First-principles data

At the r2SCAN level, a single Zr adatom on the Si-terminated surface of the CrB-type ZrSi(010) slab (ideal cut, lowest-energy termination) (remark: not checked against measurements; uses lower magnetic states in which it wasn't relaxed) shows a Vineyard attempt frequency across [001] of 0.13 THz and a ν$_{imag}$ at the saddle point (magnitude), across [001] of 0.7 THz. At the HSE06 on r2SCAN geometries level, an O atom (bonded to 1 In, 1 Ga and 2 Zn; 3.92 Å from the defect) at interstitial H (charge -1; as H on metal; nearest metals In at 1.9 Å, Ga at 2.0 Å, Ga at 2.1 Å, Ga at 2.8 Å and Zn at 3.4 Å) in a-In–Ga–Zn–O with cation ratio In:Ga:Zn = 4:2:3 (remark: such values missed their lab check; a learned potential made the glass; usually not the lowest form at this charge) shows a ¹⁷O quadrupolar coupling constant C_Q of -2.03 MHz. At the r2SCAN+rVV10 level, ZrO$_2$ (polar orthorhombic, No. 29) doped with In and Nb on 3.12% and 3.12% of the cation sites respectively (stress-free, one quasi-random Zr30InNbO64 cell) (remark: not checked against measurements) shows a bulk modulus K (VRH) of 206 GPa and a shear modulus (Voigt–Reuss–Hill average) of 107 GPa. At the RPBE on r2SCAN geometries level, interstitial copper (Cu$_\text{i}$) in hexagonal titanium silicocarbide (Ti$_3$SiC$_2$) [P6$_3$/mmc] (remark: not checked against measurements) shows a solution energy of Cu relative to bulk Cu of 0.78 eV. According to CCSD(T)//ωB97X-D3(BJ), gaseous MnMe2 (name: dimethylmanganese) (remark: not checked against measurements) has a first adiabatic ionization energy of 7.81 eV. At the ωB97M-V//ωB97X-D3(BJ) level, gaseous TaCl(OEt)⁺ (triplet, cation of: chloro(ethoxo)tantalum) (remark: the singlet is spin-contaminated, so the true gap is probably about twice this; a ground state's spin is unsure) shows a singlet–triplet electronic energy gap (E$_S$ − E$_T$) of 0.07 eV. At the RPBE on rescaled r2SCAN geometries level, an unsupported 0.71-nm-thick nanosheet with (111) faces, made of cubic gold (Au) [Fm-3m] (3 atomic layers, 300 K, current along [10-1]) (remark: not checked against measurements) shows a G$_{ball}$/W of 8.74 G₀/nm, a ballistic conductance per unit cross-sectional area of 0.931 ×10¹⁵ S/m², a conductance per unit cross section relative to bulk in the ballistic limit of 1.07 and a conductivity relative to bulk at the same constant relaxation time of 1.06. At the transition-state theory on ωB97M-V//PBE0-D3(BJ) level, the gas-phase reaction Ge(NMe2)4 + NH3 → Ge(NH2)(NMe2)3 + HNMe2 (remark: not checked against measurements; the barrier from the reactants' complex may be much higher) shows a log10(k$_{obs}$/s⁻¹) under pseudo-first-order conditions, 100 Pa co-reactant, 200 °C of -11.5, a log10(k$_{obs}$/s⁻¹) under pseudo-first-order conditions, 100 Pa co-reactant, 300 °C of -9.0 and a log10(k$_{obs}$/s⁻¹) under pseudo-first-order conditions, 100 Pa co-reactant, 400 °C of -7.2. At the HSE06 level, amorphous InGaZnO$_4$ containing an O_i defect (at a site where it rests at charge 0 as a peroxide ion, with O bonded to Ga at 1.94 Å, Ga at 2.32 Å, and O bonded to Ga at 1.89 Å, Zn at 2.27 Å, Zn at 2.36 Å) (remark: a learned potential made the glass; not checked against measurements, and a related check on crystals missed; a single hole may be bound too weakly; one site in one model) shows an acceptor level (0/-) below E$_c$ of 0.55 eV, a double acceptor level (-/2-) below E$_c$ of 1.68 eV, an acceptor level (0/-) above E$_v$ of 2.02 eV and a double acceptor level (-/2-) above E$_v$ of 0.90 eV. According to transition-state theory on r2SCAN+rVV10, the reaction O-H* + MoCl5 → O-MoCl4* + HCl on amorphous HfO$_2$ surface bearing 6.7 OH groups per nm² (1.19 nm² cell, gas at 10 Pa) (remark: this method missed its lab check on sticking probabilities; includes a rearrangement of the surface; one patch of a glass that a learned potential made; the saddle may be that of another motion; with estimated vibrations) has an Arrhenius activation energy for reaction from the adsorbed state (250 °C) of 0.93 eV, a log10 of the first-order pre-exponential factor for reaction of the adsorbed species in s⁻¹ at 250 °C of 12.0 and a log10 of the rate constant from the adsorbed state in s⁻¹ at 250 °C of 3.0. At the DD-PBE0 on HSE06 geometries level, C on Si's site next to N on Si's site in diamond cubic Si [Fd-3m] (charge 0, spin 1/2, about C3v symmetry, nucleus: C with 3 Si at 1.90 Å, part of the defect and with the most spin) (remark: sensitive to the k-mesh; rough, as it's sensitive to the k-mesh) shows an A$_{iso}$(¹³C) of 42.6 MHz and a ¹³C anisotropic hyperfine parameter b (A∥ = a + 2b) of 35.5 MHz. At the PBEsol level, WAl12 [Im-3] (r2SCAN structure) shows a v$_F$ (Fermi-surface average) of 5.80 ×10⁵ m/s.